[r2SCAN with spin–orbit coupling] Ba₄Bi₂O [I4mm], free holes (remark: The undoped crystal's own electrons and holes change the coefficient by 10 μV/K or more up to 10¹⁸ per cm³ at 600 K and up to 10¹⁹ at 900 K, and the second set's often at heavier doping and lower temperature too. Those values hang on the gap, and on giving electrons and holes the same relaxation time. r2SCAN usually makes a gap too narrow. HSE06 gives these bands a gap of 0.49 eV): Seebeck coefficient at 300 K (doping 1e+18 per cm³) = 326 μV/K, Seebeck coefficient at 300 K (doping 1e+19 per cm³) = 152 μV/K, Seebeck coefficient at 300 K (doping 1e+20 per cm³) = 41 μV/K
[r2SCAN] SrMgGe [Pnma]: highest polar longitudinal frequency = 258 cm-1
[r2SCAN] chalcopyrite BeSnAs₂: largest Pockels coefficient = 1.37 pm/V, largest n3r = 54.9 pm/V, largest n3r over the permittivity along the field = 4.17 pm/V
[r2SCAN with spin–orbit coupling] AgNbS₃ [Cmcm], electrons as charge carriers (remark: The undoped crystal's own electrons and holes change the coefficient by 10 μV/K or more up to 10²⁰ per cm³ at 300 K, up to 10²⁰ at 600 K and up to 10²⁰ at 900 K, and the second set's often at heavier doping and lower temperature too. Those values, of which some even have their sign reversed, hang on the overlap, and on giving electrons and holes the same relaxation time. r2SCAN can close a real gap. HSE06 gives these bands a gap of 0.29 eV): Seebeck coefficient at 600 K (doping 1e+18 per cm³) = 21 μV/K, Seebeck coefficient at 600 K (doping 1e+19 per cm³) = 12 μV/K, Seebeck coefficient at 600 K (doping 1e+20 per cm³) = -67 μV/K, Seebeck coefficient at 600 K (doping 1e+21 per cm³) = -59 μV/K